Calculated properties

r2SCAN+rVV10 run on H-Ge(111) surface with each top Ge atom singly terminated, etch step (*Ge)3GeH + H2O(g) + NH3(g) → (*Ge)3Ge(OH) + H2(g) + NH3(g) (H2O replacing H, with NH3 as the proton's relay), periodic slab with a lateral area of 1.25 nm² finished: Ge-O distance at the transition state (a bond that the reaction forms) = 1.88 Å, N-H distance at the transition state (a bond that the reaction forms) = 1.03 Å, H-H distance at the transition state (a bond that the reaction forms) = 1.10 Å, scissile O–H bond length in the transition structure = 1.85 Å, scissile N–H bond length in the transition structure = 1.22 Å, scissile Ge–H bond length in the transition structure = 1.81 Å
r2SCAN+rVV10 run on yttrium-doped wurtzite AlN (33.3% of cation sites), zero external stress, random alloy modelled by one Al₃₂Y₁₆N₄₈ SQS finished: average Born effective charge of Al perpendicular to the c axis = 2.62 e, mean transverse (Born) effective charge Z*T of Al for displacement and polarization along c = 2.72 e, average Born effective charge of Y perpendicular to the c axis = 3.19 e, mean transverse (Born) effective charge Z*T of Y for displacement and polarization along c = 3.35 e, average Born effective charge of N perpendicular to the c axis = -2.81 e, mean transverse (Born) effective charge Z*T of N for displacement and polarization along c = -2.93 e
RPBE on r2SCAN+rVV10 geometries run on isolated Nb atom on substrate-free 1H-MoS₂ single layer with a through-thickness S divacancy, one S atom missing from each face at the same lateral site (remark: not checked against measurements) finished: energy barrier for passing through the monolayer from the landing site = 3.68 eV
HSE06 on r2SCAN geometries run on low-density a-InGaZnO₄ (ρ = 5.53 g/cm³), O atom (bonded to 1 In, 1 Ga and 2 Zn; 3.01 Å from the defect) at interstitial H (charge -1; as H on metal; nearest metals Zn at 1.7 Å, Zn at 1.9 Å, Zn at 2.1 Å, Ga at 2.7 Å and Zn at 2.7 Å) (remark: such values missed their lab check; a learned potential made the glass; usually not the lowest form at this charge) finished: ¹⁷O QCC (C_Q) = 3.55 MHz
r2SCAN+rVV10 run on TiI₄ adsorbed on the hydroxylated α-Al₂O₃ (0001) surface (15.3 bridging OH nm⁻²), molecular adsorption, coverage 0.73 nm⁻² finished: shortest adsorbate–surface Ti–O distance = 2.14 Å, d_min(H···I) for O-H···I hydrogen bonds donated by the surface = 2.42 Å, largest I-Ti bond length change upon adsorption = 0.361 Å
scalar-relativistic CCSD(T) run on an isolated pair of neutral B and Fe atoms, lowest electronic state found, relative to the separate atoms (remark: not checked against measurements) finished: E_int at R = 1.4 Å = -0.256 eV, E_int at R = 1.5 Å = -1.204 eV
rev-vdW-DF2 run on NH₂* on NH-precovered Rh(111), 6.0 NH nm⁻², simulation cell of 1.01 nm² in the surface plane finished: net QTAIM charge on the adsorbate = -0.27 e, ΔΦ_ads = -0.32 eV, maximum harmonic vibrational wavenumber of the adsorbate = 3436 cm⁻¹
rev-vdW-DF2 run on C₆H₆ on Mo(110), simulation cell of 1.12 nm² in the surface plane (remark: a forced packing, past saturation) finished: work function Φ at 3.6 nm⁻² = 3.41 eV, q_Bader per adsorbate (average, 3.6 nm⁻²) = -0.83 e